{"compound": "MgIn8", "space_group": "I4/mmm", "method": "r²SCAN", "worst-axis ρ0λ [×10⁻¹⁶ Ω m²]": 10.7}
{"compound": "PtInGa4", "space_group": "P21/m", "method": "r²SCAN", "worst-axis ρ0λ [×10⁻¹⁶ Ω m²]": 22.0}
{"compound": "Fe2Ni9Ag", "space_group": "P4/mmm", "method": "r²SCAN", "worst-axis ρ0λ [×10⁻¹⁶ Ω m²]": 11.9, "transport spin polarisation [%]": 69}
{"compound": "La6Te3SeS2", "space_group": "C2/m", "method": "r2SCAN+rVV10", "worst-axis ρ0λ [×10⁻¹⁶ Ω m²]": 122}
{"compound": "NaNiUS3", "space_group": "Cmcm", "method": "r²SCAN", "worst-axis ρ0λ [×10⁻¹⁶ Ω m²]": 911, "transport spin polarisation [%]": 100}
{"compound": "BaNi4Ga2", "space_group": "P42/mnm", "method": "r²SCAN", "worst-axis ρ0λ [×10⁻¹⁶ Ω m²]": 28.7, "transport spin polarisation [%]": 40}
{"compound": "Co3Ge2Si", "space_group": "P1", "method": "r²SCAN", "worst-axis ρ0λ [×10⁻¹⁶ Ω m²]": 102}
{"compound": "Sc2TiPt2In3", "space_group": "Amm2", "method": "r²SCAN", "worst-axis ρ0λ [×10⁻¹⁶ Ω m²]": 41.5}
{"compound": "ScIn2Se4", "space_group": "R-3m", "method": "r2SCAN+rVV10", "worst-axis ρ0λ [×10⁻¹⁶ Ω m²]": 35.3}
{"compound": "Ti3ZnAl2", "space_group": "P4/mmm", "method": "r²SCAN", "worst-axis ρ0λ [×10⁻¹⁶ Ω m²]": 22.9, "transport spin polarisation [%]": 9}
{"compound": "Ir2InGa", "space_group": "P4/mmm", "method": "r²SCAN", "worst-axis ρ0λ [×10⁻¹⁶ Ω m²]": 14.2}
{"compound": "Ba2Ga2Sn3", "space_group": "C2/m", "method": "r²SCAN", "worst-axis ρ0λ [×10⁻¹⁶ Ω m²]": 83.5}
{"compound": "Sr2ScPd4Sn3", "space_group": "P-4m2", "method": "r²SCAN", "worst-axis ρ0λ [×10⁻¹⁶ Ω m²]": 54.6}
{"compound": "V12Ge3Sb", "space_group": "Pmmm", "method": "r²SCAN", "worst-axis ρ0λ [×10⁻¹⁶ Ω m²]": 14.2, "transport spin polarisation [%]": 0.0}
{"compound": "Y3Pd3Zn8", "space_group": "Immm", "method": "r²SCAN", "worst-axis ρ0λ [×10⁻¹⁶ Ω m²]": 26.3}
{"compound": "Zr4Ru3Rh", "space_group": "Pmmm", "method": "r²SCAN", "worst-axis ρ0λ [×10⁻¹⁶ Ω m²]": 16.0}